Computed values

Crystal  Space group  Case  Functional  Remark  Largest spin moment on one atom [μB]  experimental value
Ca7CuO12Pt2  No. 5  -  Hartree-Fock  -  0.927  -
AcCoO6Os  No. 149  -  HSE06 hybrid DFT  -  1.414  -
BaSrTe2  No. 160  Sb atom occupying a Te lattice site (site 2 of 2), 1 out of 14  r2SCAN meta-GGA  doubtful: two programs disagree under PBEsol  0.535  -
CuSO4  P21/m  sheet, 2 layers  PBEsol+D3  not the ground state  0.000  -
CmCl3  No. 176  (10-10) facet, 19.1 Å thick film  PBEsol+U  -  6.762  -
Co2F6Fe  No. 162  -  r2SCAN meta-GGA  -  3.780  -
matlockite-type ClOTb  -  -  DFT (PBEsol)  -  5.806  -
AsCuF5  No. 15  -  HSEsol  not the ground state  0.830  -
O6SnV2  No. 162  (11-20) facet, 9.7 Å thick film  HSE06 hybrid DFT  -  0.811  -
Br6CrLiRb2  No. 164  (10-10) facet, 12.6 Å thick film  r2SCAN meta-GGA  -  2.959  -
Co2B2O5  P-1  -  r2SCAN meta-GGA  doubtful: the cell isn't fully relaxed  2.653  -
BiClMnS2  No. 62  (010) facet, 5.7 Å thick film  r2SCAN meta-GGA  not the ground state  4.429  -
Na15PbLi16S16  I4mm  -  vdW-DF2  -  0.431  -
Co5Ge3Mn  No. 193  Zn atom occupying a Co lattice site (11-fold site), 1 out of 20  BEEF-vdW  not the ground state  2.829  -
rhombohedral BiFeO3  -  -  optB88-vdW  -  3.621  ordered moment 3.8 μB (for Fe, approximate)
Be2N3P  No. 36  Se atom occupying a N lattice site (next to 3 Be and 1 P), 1 out of 18  DFT (PBEsol)  -  0.132  -